DFT results

We ran r2SCAN+rVV10 on a single W adatom on the Cu(100) surface whose outermost layer is one-quarter Au (remark: a lower site may have been missed; the adatom is metastable, as it's lower once it enters or rearranges the surface; the adatom is partly embedded, or the surface buckles under it; functionals disagree on its spin; the added element's arrangement is assumed) and found that its nearest-neighbour distance to Cu at the preferred adsorption site is 2.47 Å, its adsorption height at the most stable site, measured from the clean surface's topmost atom is 1.54 Å, its Bader charge at the most stable site is 0.41 e and its absolute Hirshfeld spin moment of the adatom at its most stable site is 3.34 μB.